Calculated properties

compound	symmetry	case	functional	result
Ba2AuH4	I4/mmm	-	r2SCAN meta-GGA	ρ(300 K) 26.8 uOhm cm
AcAl2H	P3m1	temperature: 300, bands: hse06, carriers: holes, doping: 19	strained cells' levels (r2SCAN, without spin-orbit coupling)	deformation potential constant for holes 3.1 eV
Li2MgSn	Fm-3m	-	r2SCAN meta-GGA	formation energy -0.36 eV/atom
RbTlBr2	P4/mmm	-	r2SCAN+rVV10	Eb (indirect exciton, incl. ionic screening) 0.0422 eV; EB of the lowest-lying exciton with ionic screening included 0.0422 eV; ground-state exciton radius with lattice screening 14.9 Å; ħω_ph at 90% of cumulative ionic screening 16 meV; relative decrease in lowest-exciton binding energy from ionic screening 67 %; ratio of direct exciton binding energy to highest polar phonon energy 2.95
Pb(OH)Cl	P63mc	-	at 0 K, r2SCAN	largest clamped electro-optic coefficient 15.22 pm/V; maximum clamped electro-optic figure of merit n³r 130.5 pm/V; maximum clamped EO figure of merit n³r/εr (εr in the field direction) 8.86 pm/V
Ba2PbBiO6	Fm-3m	-	r2SCAN meta-GGA	spectral width of the transparent region above the lowest plasmon frequency 0.76 eV; width of the photon-energy range with indefinite permittivity 0.00 eV; chroma √(a*² + b*²) 21; CIELAB L* 29; redness (a*) -11; b* value -17
PbAl3Te4	P-3m1	element: Te	r2SCAN, with a core hole	mean EB(Te 3d5/2) with the core hole included 573.48 eV; maximum Te 3d5/2 BE difference between sites 1.67 eV
CsLaSe6	P4/nbm	-	r2SCAN meta-GGA	formation energy -1.00 eV/atom
Ni3Ga2Ge	P6/mmm	-	r2SCAN meta-GGA	r2SCAN square-wire resistivity ρ (w = 8 nm, T = 300 K) 10.7 uOhm cm
TiP-type zirconium monoarsenide	-	-	r2SCAN meta-GGA	spin polarization of the current (negative for minority spin) 0.0 %
Rb2ZrPdAs2	P-4m2	-	r2SCAN+rVV10	total magnetic moment per atom 0.00 μB per atom
BiHf4Te3	P-6m2	-	rev-vdW-DF2	formation energy -0.52 eV/atom